{"compound": "ordered K0.5Rb0.5SrCl3", "space_group": "Cmmm", "method": "PET-MAD-S 1.6 (machine-learned potential)", "remark": "doubtful: the cell and its end members may not have kept one structure", "E_mix (ref. RbSrCl3 and KSrCl3, both P4/mbm) [meV atom⁻¹]": 0.544}